DFT results

| Crystal | System | Theory | Remark | Reaction energy for separately adsorbed reactants and products [eV] |
|---|---|---|---|---|
| reaction Ru(Me-amd)2(CO)2* + O* → Ru(CH3NC(CH3)NCH2)(Me-amd)(CO)2* + OH* on Ru(10-11) | Me-amd: N,N'-dimethylacetamidinate | optB88-vdW//rev-vdW-DF2 | this method puts whole depositions too far uphill | 0.14 |